## Si-doped m-ZrO₂ (P21/c), 6.25 cat% Si, ε_xx = ε_yy = +2% referred to the polar phase's (111) plane, this phase's own lowest-energy orientation, one SQS realization, Zr₃₀Si₂O₆₄
r²SCAN+rVV10 results
mean Bader net atomic charge on silicon: 3.28 e
mean Bader net atomic charge on zirconium: 2.68 e
mean Bader net atomic charge on oxygen: -1.36 e